DFT results

[r2SCAN] NiCuRb2Cl6 in P-3m1, No. 164, +1% isotropic strain within the (0001) plane: lattice constant a = 7.030 Å, lattice constant c = 5.888 Å, density = 3.334 g/cm³, mean distance to the nearest neighbour = 2.631 Å, shortest distance from Cl to its first shell of neighbours = 2.407 Å, longest distance from Cl to its first shell of neighbours = 2.428 Å
[PBEsol] La4Zn4SiGe3 in C2: computed band gap = 0.0 eV
[SCAN+rVV10] TaMo2Se2Te4 in P3m1, No. 156, with the lattice vectors of Mo2VSe2Te4: computed band gap = 0.0 eV
[PBEsol] Fe9PdMn2 in P4/mmm, No. 123: volume = 11 Å³ per atom